Simulation summary

[r2SCAN meta-GGA] RhBiO₃ (#161): bulk modulus B_0 = 146 GPa
[r2SCAN meta-GGA] RuSb₂O₆(211) surface (#136): work function = 5.17 eV
[r2SCAN meta-GGA] Mn₂Sc₃Si₃ (#63): max. atomic moment = 3.13 μ_B, saturation magnetic polarisation J_s = 0.00 T, magnitude of the spin polarization at the Fermi level = 0.00 %, energy of the lowest non-ferromagnetic order relative to the ferromagnetic state = -58.8 meV per magnetic atom
[r2SCAN meta-GGA] AuLa₃O₆ (#2), non-spin-polarized: crystal density = 6.90 g/cm³, atomization energy per atom = 6.12 eV/atom
[r2SCAN meta-GGA] SnCaO₂ (#14), non-spin-polarized: calculated direct gap E_g^dir = 2.57 eV
[HSE06 with spin-orbit coupling] Sc₂Pd₃S₆ (#194): E_g,dir − E_g (HSE06+SOC) = 0.00 eV, HSE06 energy gap without minus with spin-orbit interaction = 0.00 eV
[r2SCAN meta-GGA] K₂Se₂O₇(110) surface (#15): E_surf = 0.22 J/m^2
[r2SCAN+rVV10] Ni₂P₂O₆·10H₂O (#8): bulk modulus B_0 = 41 GPa
[r2SCAN meta-GGA] HfSi₂N₄ (#148): volume = 12.0 A^3/atom
[r2SCAN+U] MgGe2O5 (P-1), no spin: volume = 10.5 A^3/atom
[r2SCAN+rVV10] As2TeSeS (P21/c): formation energy per atom = -0.10 eV/atom
[r2SCAN+U] NiY₂SiO₆ (#14) (remark: the magnetic order is undecided): max. atomic moment = 1.67 μ_B, saturation magnetic polarisation J_s = 0.00 T, energy of the lowest non-ferromagnetic order relative to the ferromagnetic state = 0.0 meV per magnetic atom
[r2SCAN meta-GGA] OsSb₂O₆ (#2): max. atomic moment = 1.00 μ_B, saturation magnetic polarisation J_s = 0.00 T
[r2SCAN meta-GGA] ZnLu₂O₄ (#62): volume = 13.3 A^3/atom
[r2SCAN meta-GGA] IrLi₂TeSe₅ (#19): crystal density = 6.34 g/cm³, formation energy with respect to competing phases = 41 meV per atom, atomization energy per atom = 3.39 eV/atom, D(E_F) = 0.40 per eV per atom
[r2SCAN+U] Sc₂FeMnO₆ (#11): G-modulus = 80 GPa, Young's modulus E = 210 GPa
[r2SCAN meta-GGA] Li2Fe3N3 (Cmcm): formation energy per atom = -0.28 eV/atom
[r2SCAN+rVV10] Ti₃Te₇ (#147): magnetic moment per atom = 0.00 Bohr magnetons per atom
[r2SCAN+U+rVV10] VNb₂O₇ (#5): formation energy per atom = -2.78 eV/atom
[r2SCAN meta-GGA] YAg3PdO4 (P1): formation energy per atom = -1.24 eV/atom
[r2SCAN meta-GGA] Cr₃Pt₃Tb₂Te₆ (#164) (remark: 4f moments left out; the magnetic order is undecided): magnetic moment per atom = 0.33 Bohr magnetons per atom
[r2SCAN meta-GGA] NbMn2Rh3 (P-6m2): G-modulus = 75 GPa, Young's modulus E = 198 GPa
[r2SCAN+rVV10] FeBi₂Te₅ (#6): max. atomic moment = 3.27 μ_B, saturation magnetic polarisation J_s = 0.00 T
[r2SCAN+rVV10] InBi₃Se₆ (#156): crystal density = 6.90 g/cm³, atomization energy per atom = 3.13 eV/atom